{"compound": "zinc-blende GaSb", "space_group": "F-43m", "system": "O on Sb's site, net spin 0 μB at charge +1 and 1 μB at charge 0", "method": "DD-r2SCAN", "remark": "one charge is never the lowest (negative U); such values missed their lab check", "vertical emission energy for radiative electron capture at charge state +1 [eV]": 0.08, "optical ionization energy (vertical) for electron detrapping from charge 0 [eV]": 0.62, "Eem for hole capture at q = 0 (vertical, if radiative) [eV]": 0.08, "vertical absorption energy for exciting a valence band electron to the defect at charge +1 [eV]": 0.62}
{"compound": "monoclinic ZrO2", "space_group": "P21/c", "system": "Au on Zr's site, net spin 1 μB at charge -4 and 0 μB at charge -5", "method": "HISS", "remark": "it has rearranged away from the named sites; one charge is never the lowest (negative U); an unsure charge correction; the host also self-traps holes; such values missed their lab check", "Eem for hole capture at q = -5 (vertical, if radiative) [eV]": 3.51}
{"compound": "InP", "system": "substitutional Pd on the In site (Pd_{In}), net spin 2 μB at charge +1 and 3 μB at charge 0", "method": "DD-r2SCAN", "remark": "the same atoms are lower as another defect; the spin is unsure; such values missed their lab check", "vertical emission energy for radiative electron capture at charge state +1 [eV]": 1.21, "optical ionization energy (vertical) for electron detrapping from charge 0 [eV]": 1.40, "Eem for hole capture at q = 0 (vertical, if radiative) [eV]": 0.08, "vertical absorption energy for exciting a valence band electron to the defect at charge +1 [eV]": 0.27}
{"compound": "α-Al2O3", "space_group": "R-3c", "system": "F–vacancy defect pair (F_{O}–Vac_{O}), net spin 1 μB at charge +2 and 0 μB at charge +1", "method": "HISS", "remark": "the pair isn't bound at some charges; such values missed their lab check", "vertical emission energy for radiative electron capture at charge state +2 [eV]": 3.36, "optical ionization energy (vertical) for electron detrapping from charge +1 [eV]": 6.86, "Eem for hole capture at q = +1 (vertical, if radiative) [eV]": 2.59, "vertical absorption energy for exciting a valence band electron to the defect at charge +2 [eV]": 6.09}
{"compound": "GaAs", "system": "B–vacancy defect pair (B_{Ga}–Vac_{As}), net spin 0 μB at charge +1 and 1 μB at charge 0, in a metastable form at charge 0", "method": "HISS", "remark": "such values missed their lab check", "vertical emission energy for radiative electron capture at charge state +1 [eV]": 0.41, "optical ionization energy (vertical) for electron detrapping from charge 0 [eV]": 0.79, "Eem for hole capture at q = 0 (vertical, if radiative) [eV]": 0.93, "vertical absorption energy for exciting a valence band electron to the defect at charge +1 [eV]": 1.31}
{"compound": "AlN", "system": "substitutional Sb on the N site (Sb_{N}), net spin 0 μB at charge +4 and 1 μB at charge +3, in a metastable form at charge +3", "method": "HSE06", "remark": "one charge is never the lowest (negative U); the spin is unsure; a lower electronic state was found; an unsure charge correction; such energies were too low in their lab check", "vertical emission energy for radiative electron capture at charge state +4 [eV]": 3.52, "vertical absorption energy for exciting a valence band electron to the defect at charge +4 [eV]": 2.08}
{"compound": "wurtzite ZnO", "space_group": "P63mc", "system": "Pb on Zn's site, net spin 0 μB at charge +2 and 1 μB at charge +1", "method": "r2SCAN", "remark": "such energies were too low in their lab check", "vertical emission energy for radiative electron capture at charge state +2 [eV]": 0.43, "vertical absorption energy for exciting a valence band electron to the defect at charge +2 [eV]": 0.83}
{"compound": "Ge", "system": "P–P defect pair (P_{Ge}–P_{Ge}), net spin 1 μB at charge +1 and 0 μB at charge 0", "method": "HSE06", "remark": "the pair isn't bound at some charges; such energies were too low in their lab check", "vertical emission energy for radiative electron capture at charge state +1 [eV]": 0.26, "optical ionization energy (vertical) for electron detrapping from charge 0 [eV]": 0.61, "Eem for hole capture at q = 0 (vertical, if radiative) [eV]": 0.18, "vertical absorption energy for exciting a valence band electron to the defect at charge +1 [eV]": 0.53}